compound	symmetry	case	method	remark	result
orthorhombic YInGa2N4	Pmmm	-	PET-MAD-S 1.6 (machine-learned potential)	-	min. optical phonon freq. at Γ (imag. as negative) -230.3 cm^-1
rhombohedral ordered Ga0.5Al0.5P	R3m	-3.6% (0001) biaxial strain	PBEsol	-	min. optical phonon freq. at Γ (imag. as negative) 65.14 cm^-1; mean electronic dielectric constant ε_∞ 9.347; zero-frequency electronic refractive index (directional average) 3.057; birefringence Δn (n_e − n_o) 0.067
trigonal Li2AgHF2	P-3m1	-	PBEsol	-	min. optical phonon freq. at Γ (imag. as negative) 41.29 cm^-1
orthorhombic ordered Mg0.25Zn0.75O	Pmm2	ε_biax = -3% in the (001) plane, all other strains zero	rigid-ion Morse (force field)	-	min. optical phonon freq. at Γ (imag. as negative) 77.76 cm^-1
InGaN2	P-4m2	-0.5% biaxial strain in the (001) plane	r2SCAN+D4	-	min. optical phonon freq. at Γ (imag. as negative) 150.0 cm^-1
tetragonal CuNiSn	I4/mmm	-	PBE	-	min. optical phonon freq. at Γ (imag. as negative) 91.32 cm^-1
trigonal MnBr2	P-3m1	-	vdW-DF2	not the ground state	min. optical phonon freq. at Γ (imag. as negative) 82.67 cm^-1
monoclinic InAl3P2As2	Pm	+1.6% (001) biaxial strain	PBE	-	min. optical phonon freq. at Γ (imag. as negative) 54.55 cm^-1